Simulation summary

| Compound | Symmetry | Functional | Result |
|---|---|---|---|
| V2PdPt | P4/mmm | r²SCAN | absorption of a small sphere in water (400 to 700 nm) 10 μm²/μm³; absorption of a small sphere in water (700 to 1350 nm) 4.1 μm²/μm³ |
| La2PdSe3 | Pnma | r2SCAN+rVV10 | electron density of states mass 1.7 m_e; effective density of conduction states at 300 K 5.4e+19 per cm³; distance to the next conduction band 0.00 eV; hole mass 1.5 m_e; hole density of states mass 3.4 m_e; effective density of valence states at 300 K 1.6e+20 per cm³ |